DFT results

[r2SCAN+rVV10] free-standing GeO₂(001) (α-PbO₂-type parent phase, Pbcn, No. 60, thickness of 6 cation layers), orientation given in the axes of a 4.3 × 5.3 × 4.8 Å cell, both faces clean (remark: not checked against measurements): mean bond length of O bound to 3 cations (at the surface) = 1.90 Å, mean Bader charge of O bound to 3 cations (at the surface) = -1.27 e